Simulation summary

SrCa2O3 in P-3m1; r2SCAN; shear modulus μ: 72 GPa; modulus of elasticity: 176 GPa
K2SSe3ZnZr in Cm, #8; r²SCAN+rVV10; shear modulus μ: 22 GPa; modulus of elasticity: 56 GPa
B3C3LiMg in P6322, #182; r²SCAN+rVV10; shear modulus μ: 129 GPa; modulus of elasticity: 308 GPa
Mo3Ge2Si4 in I4/mmm; r2SCAN; shear modulus μ: 179 GPa; modulus of elasticity: 415 GPa
SbSn2Te in R-3m, #166; r²SCAN+rVV10; shear modulus μ: 15 GPa; modulus of elasticity: 40 GPa
Zr26Pd21Cu5Sn26 in R3; r2SCAN; shear modulus μ: 60 GPa; modulus of elasticity: 155 GPa
AlZn in P63/mmc, #194; r2SCAN; shear modulus μ: 34 GPa; modulus of elasticity: 90 GPa
Mg2SiSe4 in Pnma; r²SCAN+rVV10; shear modulus μ: 27 GPa; modulus of elasticity: 70 GPa